compound	space group	system	functional	result
BaAu5	#191	-	revTPSS	formation energy -0.38 eV/atom
NaCaLuF6	#143	-	r²SCAN	calculated band gap 8.06 eV
V40C17	P-1	no spin	r²SCAN	density 6.23 g/cm³; cohesive energy 6.01 eV/atom; states at Fermi level 0.453 per eV per atom
Sr16Ge15MoO48	#225	-	r2SCANh	calculated band gap 0.31 eV